DFT results

Task: estimate the hybrid DFT (HSE06) result for Nb₃Sb₂Te₅ (No. 217).
Answer: calculated lowest direct bandgap 1.49 eV and calculated band gap with SOC 1.16 eV

Task: estimate the HSE06+D3 result for LaGaTe₂ (No. 11).
Answer: calculated lowest direct bandgap 1.47 eV, calculated band gap with SOC 1.34 eV, crystallographic density Dx 6.96 g cm⁻³ and energy relative to competing phases -19 meV per atom

Q: What does hybrid DFT (HSE06) give for Zn4P6ON12 (I-43m)?
A: The calculated lowest direct bandgap is 4.73 eV.

Task: estimate the hybrid DFT (HSE06) result for AgHg2InSe4 (I-42m).
Answer: calculated lowest direct bandgap 0.36 eV and calculated band gap with SOC 0.27 eV